Calculated properties

hexagonal B2 Nb1 (No. 191), F at a vacancy trap on the Nb sublattice, 1 B neighboring F, with off-lattice displacement of host B; r2SCAN+rVV10 on rescaled r2SCAN geometries (remark: not checked against measurements; the real crystal is probably full of vacancies, unlike this ideal one); binding energy E_b between the vacancy and the F interstitial (zero-point vibrations omitted, positive if binding is favourable): 3.46 eV; trapping energy of interstitial fluorine at the vacancy (positive if trapping is favourable, including r2SCAN zero-point energy): 3.45 eV
orthorhombic Ir1 Si1 (No. 62), F at a vacancy trap on the Si sublattice, nearest neighbors of F: 4 Ir; PBEsol on rescaled r2SCAN geometries (remark: not checked against measurements); binding energy E_b between the vacancy and the F interstitial (zero-point vibrations omitted, positive if binding is favourable): 2.14 eV; trapping energy of interstitial fluorine at the vacancy (positive if trapping is favourable, including r2SCAN zero-point energy): 2.17 eV
hexagonal Os (No. 194), F–vacancy complex, nearest neighbors of F: 3 Os; RPBE on rescaled r2SCAN geometries (remark: not checked against measurements); binding energy E_b between the vacancy and the F interstitial (zero-point vibrations omitted, positive if binding is favourable): 5.24 eV; trapping energy of interstitial fluorine at the vacancy (positive if trapping is favourable, including r2SCAN zero-point energy): 5.29 eV